DFT results

According to DFT-r2SCAN, substitutional Pd on the Hf site (PdHf) in monoclinic HfO2 [P21/c, no. 14] (q = -2) has an atoms-in-molecules (AIM) charge of one hafnium atom 3.1 Å from the defect's center of 2.63 e, an atoms-in-molecules (AIM) charge of one oxygen atom 3.2 Å from the defect's center of -1.30 e, an average Bader charge of 2 Hf atoms 3.5 Å from the defect center of 2.63 e, an average Bader charge of 2 Hf atoms 3.6 Å from the defect center of 2.65 e, an atoms-in-molecules (AIM) charge of one hafnium atom 4.0 Å from the defect's center of 2.62 e and an atoms-in-molecules (AIM) charge of one hafnium atom 4.1 Å from the defect's center of 2.65 e.